Computed values

When molecular O2 at an interstitial site in a-InGaZnO4 with a reduced density of 5.24 g/cm³ (site: beside a void, form at q = 0: triplet O2, metal bonds: none on either O) is calculated with DFT-r2SCAN (remark: a learned potential made the glass; not checked against measurements, and a related check on crystals missed; one site in one model), the Ec − ε(2-/0) is 0.10 eV, the Ec − ε(1-/0) is 0.15 eV and the Ec − ε(2-/1-) is 0.05 eV.